Calculated properties

Calculations on Ba$_{2}$InGa$_{2}$As$_{4}$ (barium indium gallium arsenide) in C2/m with r2SCAN+rVV10 yield a ΔE$_{f}$ of -0.76 eV/atom.
With r2SCAN meta-GGA, we obtain for La$_{13}$Gd$_{3}$O$_{24}$ (lanthanum gadolinium oxide) in P1 a conduction-band density-of-states effective mass of 0.68 m₀, an effective density of states at the conduction band edge at 300 K of 1.4e+19 per cm³, a gap to the next-higher conduction band in the same spin channel of 0.31 eV, an energy distance to the bottom of the conduction band of opposite spin of 0.00 eV, an effective mass of a hole (m*$_{h}$) of 8.6 m₀ and a valence-band density-of-states effective mass of 6.2 m₀.
With r2SCAN meta-GGA, we obtain for Y3Rh2AgIn3 in P-62m an average Bader volume per Y atom of 15.9 Å³, an average Bader volume per Rh atom of 26.9 Å³, an average Bader volume per Ag atom of 22.5 Å³ and an average Bader volume per In atom of 24.0 Å³.
Calculations on Ni2In-type MnCoSi in P63/mmc with r2SCAN meta-GGA yield a (ρλ)_max (worst transport axis) of 73.5 ×10⁻¹⁶ Ω m².
Calculations on Fe$_{2}$(C$_{2}$O$_{4}$)(HPO$_{4}$)$_{2}$·4H$_{2}$O in P2$_{1}$/c with HSE06 hybrid DFT yield a computed E$_{gap}$ of 4.11 eV.
With r2SCAN meta-GGA, we obtain for Ti$_{3}$PS$_{3}$ in I4$_{1}$32 an intensity reflection coefficient at 450 nm of 30 %, an intensity reflection coefficient at 550 nm of 40 %, an intensity reflection coefficient at 633 nm of 39 % and an intensity reflection coefficient at 650 nm of 39 %.
With r2SCAN meta-GGA, we obtain for BaZnIn4 in Cmcm an average Bader volume per Ba atom of 27.7 Å³, an average Bader volume per Zn atom of 19.7 Å³ and an average Bader volume per In atom of 28.7 Å³.
With r2SCAN+rVV10, we obtain for La4TcCl5 in C2/m a magnetization of 0.010 T and a spin polarisation P(E$_{F}$) of -11 %.
With r2SCAN meta-GGA, we obtain for Sr$_{2}$NpPuO$_{6}$ (strontium neptunium plutonium oxide) in P2$_{1}$/c a modulus of the Np atomic spin moment with SO coupling of 2.43 μ_B, a modulus of the Pu atomic spin moment with SO coupling of 3.45 μ_B and a total spin magnetic moment with spin-orbit coupling of 6.71 μB per formula unit.
Calculations on Ca$_{2}$NiRhGe$_{2}$ (calcium nickel rhodium germanide) in P$\bar{4}$m2 with r2SCAN meta-GGA yield an imaginary part of the interband dielectric function at 3 eV of 9.5 and an imaginary part of the interband dielectric function at 5 eV of 5.5.
With HSE06 hybrid DFT, we obtain for Sr2AlNbO6 in Fm-3m a computed E$_{gap}$ of 4.52 eV.
With r2SCAN meta-GGA, we obtain for the Nb-Mn-Ga compound NbMnGa$_{2}$ in P4/mmm a bulk modulus K of 132 GPa.
With r2SCAN meta-GGA, we obtain for NaAgHfF6 in P-31c a ⟨q$_{Bader}$⟩(Na) of 0.91 e, a ⟨q$_{Bader}$⟩(Ag) of 0.84 e, a ⟨q$_{Bader}$⟩(Hf) of 2.89 e and a ⟨q$_{Bader}$⟩(F) of -0.77 e.
With r2SCAN+rVV10 shifted to the HSE06 gap, we obtain for Ba$_{5}$P$_{8}$ (barium phosphide) in C2/m a computed absorption onset energy minus bandgap of 0.21 eV, a direct absorption onset at α = 10 μm⁻¹ of 1.93 eV, a direct optical absorption coefficient α at λ = 589 nm of 21 per μm and a photovoltaic efficiency limit of a 0.5 μm film from direct optical transitions of 24.7 %.
With r2SCAN+rVV10, we obtain for ZrSnTe3 in Pnma a bulk modulus K of 23 GPa.
With r2SCAN meta-GGA, we obtain for AlTa$_{6}$C$_{3}$S$_{6}$ in C2/m an unscreened free-carrier plasma energy ħω_p of 3.84 eV, a minimum unscreened plasma energy over polarizations of 1.89 eV, an energy of the lowest plasmon mode of 22.58 eV, a solar absorptance of an opaque sample of 53 %, a visible light transmission (VLT) through a 10 nm film of 48 % and a width of the photon-energy range with hyperbolic dispersion of 0.97 eV.